At the DFT-LDA level, C₁₄H₁₄Cl₂HgN₂O in P-1, no. 2 (remark: doubtful) shows a hole mass (harmonic mean over directions) of 2.726 m_e.